DFT results

Formula	Space group	Method	Result
C13H9N3O	Cc	r²SCAN+rVV10	density-of-states mass of conduction electrons 4.4 m_e; 300 K effective density of conduction-band states NC 2.4e+20 per cm³; spacing of the two lowest CBs 0.00 eV; hole effective mass 2.3 m_e; m*_DOS,h 6.5 m_e; effective valence band density of states (300 K) 4.2e+20 per cm³
Ni2SbO3	P-1, no. 2	HSE06	calculated smallest valence-to-conduction band separation at the same k-point 1.64 eV; calculated band gap in the presence of spin-orbit coupling 1.63 eV
KTl3Pu2Se6	C2/m	r²SCAN+rVV10	average volume per atom 30.1 Å3/atom
ScTiSnC	P-3m1, no. 164	r2SCAN	L* 77; CIELAB a* (+ red, − green) -2; CIELAB b* 7; C*ab 7
Cs2NaNpCl6	I4/m, no. 87	r²SCAN+rVV10	average volume per atom 31.6 Å3/atom
C8H7CuF3N4O4S	Cc, no. 9	r²SCAN+rVV10 shifted to the HSE06 gap	RI at 589 nm (45° from the c axis) 1.63; RI at 589 nm (vibration direction 26° from a) 1.65; refractive index at 589 nm for light polarized along b 1.71
CaLaNi17	R3m, no. 160	r2SCAN	magnetic polarization J 0.47 T; spin polarization ratio at the Fermi level -68 %
Ni2Cu7	P-31m	r2SCAN	magnetic polarization J 0.022 T; spin polarization ratio at the Fermi level -14 %